{"formula": "Ni3B", "sg": "Cmcm, No. 63", "xc": "DFT (r2SCAN)", "resistivity times mean free path along worst axis [×10⁻¹⁶ Ω m²]": 9.41}
{"formula": "FeBO3", "sg": "P6_3/mmc, No. 194", "xc": "hybrid DFT (HSE06)", "theoretical band gap [eV]": 3.0}
{"formula": "HfPtAl", "sg": "P-62c", "xc": "DFT (r2SCAN)", "interband ε2 (3 eV)": 13, "interband ε2 (5 eV)": 10}
{"formula": "ZrFe4B", "sg": "P6/mmm, No. 191", "xc": "DFT (r2SCAN)", "net moment [μB/atom]": 1.3}